B2 nickel monoaluminide in Pm-3m, uniaxially strained by -0.8% along [001] / EAM (force field) / strain energy: 0.169 meV atom⁻¹ / σ (uniaxial, tension positive): -0.618 GPa
hexagonal close-packed platinum / MEAM (force field) / structural energy difference ΔE relative to the fcc phase: 22.32 meV atom⁻¹